1. LiMgP in P4/nmm, no. 129: LAK V/N 18.6 Å³/atom
2. SrHo2O4 in Pnma, no. 62: HSE06 V/N 14.4 Å³/atom
3. Au4In3Sn5 in P-4m2, no. 115: r2SCAN V/N 24.7 Å³/atom
4. YH in P-3m1, no. 164: PBE V/N 17.4 Å³/atom
5. Fe2O(AsO4) in Cc, no. 9: PBEsol V/N 12.1 Å³/atom
6. TaNi2Zn in Fm-3m: r2SCAN V/N 12.8 Å³/atom
7. Ca3AuRuO6 in R-3c: r2SCAN V/N 12.8 Å³/atom
8. RhIrPt in I4mm, no. 107: r2SCAN V/N 14.4 Å³/atom